First-principles data

Cs2TiAs2 in Ibam, #72 by r2SCAN+rVV10 => lowest optical phonon frequency at Γ 42 1/cm, highest zone-centre vibrational frequency including the LO shift 367 1/cm
Tl2GeI4 in P21212, #18 by r2SCAN+rVV10 => total magnetic moment per atom 0.00 Bohr magnetons per atom
Lu2O2S in P-3m1, #164 by r2SCAN meta-GGA => shear modulus G 76 GPa, elastic modulus (E) 193 GPa
ScRh2B2 in P31, #144 by r2SCAN meta-GGA => cell volume per atom 11.7 Å³ per atom
NaHg2O2I in P6222, #180 by r2SCAN meta-GGA => κL (avg., isotopically pure, 300 K, r2SCAN-BTE) 2.44 W/mK, four-phonon contribution to the total scattering rate of heat-carrying phonons at room temperature (BTE, r2SCAN) 17 %
K2LiAuS2 in Cccm by HSE06 hybrid DFT => computed bandgap energy 3.29 eV
CoCu in P4/mmm, #123 by r2SCAN meta-GGA => maximum local magnetic moment 1.97 Bohr magnetons, volume magnetization μ0M 0.97 T, magnitude of the spin polarization at the Fermi level 35 %, E(lowest non-FM order) − E(FM) 62 meV per magnetic atom
SrCaPd2H4 in Pmma, #51 by r2SCAN meta-GGA => ρ_calc 5.48 g/cc, energy above the lowest-energy combination of other phases 48 meV per atom, cohesive energy of the solid 3.25 eV/atom, total DOS at the Fermi energy 0.22 per eV per atom
BiSiF6 in R32, #155 by r2SCAN+rVV10 => formation energy from the elements -2.82 eV/atom
Ca2FeN2 in C2/m, #12 by r2SCAN meta-GGA => DOS effective mass of electrons mde 2.69 m₀, lightest principal electron mass 0.45 m₀, effective electron mass mn* in the direction of largest mass 5.40 m₀, interband spacing to the next-higher band at the electron band edge 0.20 eV, hole density-of-states effective mass 3.06 m₀, lowest hole effective mass in any crystal direction 1.00 m₀
LiMgF3 in R3c by r2SCAN meta-GGA => computed smallest direct band-gap energy Eg,dir 8.75 eV
KSeO2F in Cc, #9 by r2SCANh => cell volume per atom 17.6 Å³ per atom